{"compound": "Ba₂Fe₂SiO₇", "space_group": "Cmm2, orthorhombic", "method": "r²SCAN+U", "ΔE_f [eV atom⁻¹]": -2.64}
{"compound": "eta-AuSn4", "space_group": "Ccce", "lab value": "AuSn4 (phase not stated): formation enthalpy -9.25 kcal/mol (298.15 K)", "method": "DFT-PBEsol", "ΔE_f [eV atom⁻¹]": -0.11}
{"compound": "KHgC₄", "space_group": "P6/mmm, hexagonal", "method": "DFT-r2SCAN", "ΔE_f [eV atom⁻¹]": -0.12}
{"compound": "Cd2Se3S", "space_group": "P21", "method": "DFT-r2SCAN", "ΔE_f [eV atom⁻¹]": -0.46}
{"compound": "VReB₂", "space_group": "I4₁md, tetragonal", "method": "DFT-r2SCAN", "ΔE_f [eV atom⁻¹]": -0.63}
{"compound": "VO₂F", "space_group": "Pbam, orthorhombic", "method": "r²SCAN+U", "ΔE_f [eV atom⁻¹]": -2.42}
{"compound": "Mg₂Be₈Se₇S₃", "space_group": "P4̄m2, tetragonal", "method": "r²SCAN+rVV10", "ΔE_f [eV atom⁻¹]": -1.09}
{"compound": "IrZnGa", "space_group": "Fdd2", "method": "DFT-r2SCAN", "ΔE_f [eV atom⁻¹]": -0.39}
{"compound": "CuGaGeSiAsP₃", "space_group": "P1, triclinic", "method": "DFT-HSE06", "ΔE_f [eV atom⁻¹]": -0.27}
{"compound": "MnAl₃N₄", "space_group": "P4̄3m, cubic", "method": "DFT-r2SCAN", "ΔE_f [eV atom⁻¹]": -1.21}
{"compound": "LaPb₃O", "space_group": "Cmcm, orthorhombic", "method": "DFT-r2SCAN", "ΔE_f [eV atom⁻¹]": -1.36}
{"compound": "Ba₅O₄", "space_group": "Immm, orthorhombic", "method": "r²SCAN+rVV10", "ΔE_f [eV atom⁻¹]": -2.46}